Hf₅Sc₅Si₆ (No. 38) was studied in r²SCAN (remark: 33% if the elements aren't told apart), where its share of the equilibrium shape on its main form of face equals 23 %.

Ga₂MgN₄Si(110) surface (No. 31) (against: TiO2) was studied in band alignment (HSE06, as a correction to r²SCAN+rVV10) (remark: about 0.8 eV more on a face of like energy), where its barrier for holes from rutile TiO2 by HSE06 equals -2.33 eV and its limiting barrier from rutile TiO2 by HSE06 equals -2.33 eV.

HfCrCo (Amm2) was studied in r²SCAN, where its density equals 10.99 g/cm³, its energy above competing phases equals 197 meV/atom, its cohesive energy equals 4.94 eV/atom and its states at Fermi level equals 0.88 per eV per atom.

A neutral missing La atom (v_La) in BaLa₂Se₄ (No. 122) was studied in r²SCAN+rVV10, where its change of the net moment by a vacancy equals 1 μB.